At the DFT-r2SCAN level, Ga₄AgPt₃Ba₂ [P4̄m2, tetragonal] shows an interband ε2 (0.5 eV) of 80, an interband ε2 (0.75 eV) of 51, an interband ε2 (1 eV) of 32, an interband ε2 (1.25 eV) of 25, an interband ε2 (1.5 eV) of 22 and an interband ε2 (2 eV) of 16.

According to DFT-r2SCAN, Ir₅ZrP [P4/mmm, tetragonal] has an elastic constant (C11) of 452 GPa, an elastic constant (C12) of 220 GPa, an elastic constant (C13) of 193 GPa, an elastic constant (C33) of 499 GPa, an elastic constant (C44) of 126 GPa and an elastic constant (C66) of 222 GPa.